Computed values

Ti-Cu-Ga compound Ti4CuGa (I422) by r²SCAN -> density 5.639 g/cm³, mean distance to the nearest neighbour 2.582 Å, lattice constant a 6.356 Å, lattice constant c 4.733 Å, mean distance from the Ti site to its 15 nearest neighbours 3.018 Å
Ti-Nb-Ir compound TiNbIr6 (P4/mmm) by GGA-PBEsol -> bulk modulus 336 GPa
Ga2Al2N3P (P3m1), uniaxial [1-100] strain of +2.4%, laterally clamped by HISS -> calculated band gap 0.00 eV
CsCl-type KH, (001) in-plane biaxial strain of -2.4% by optPBE-vdW -> energy relative to the unstrained cell 4.470 meV/atom, mean in-plane stress, positive in tension -1.426 GPa
Ta-Zn compound TaZn3 (P-6m2) by GGA-PBEsol -> lowest optical phonon at the zone centre (negative if imaginary) 73.19 cm⁻¹, resistivity from phonons at 300 K (in the basal plane) 23.06 μΩ cm, resistivity from phonons at 300 K (along c) 54.89 μΩ cm, electron-phonon coupling constant λ 1.012, electrons' mean free path at 300 K 4.626 nm
ordered In0.2Ga0.8P (Imm2) by PET-MAD-S 1.6+D3(BJ) (machine-learned potential) -> volume 20.9 Å³ per atom
CdGa2SiO6 (P-3m1) by LDA -> calculated smallest direct gap 0.484 eV
K3GeSe3 (C2/m), (010) in-plane biaxial strain of -1.2% by GGA-PBEsol -> volume 30.4 Å³ per atom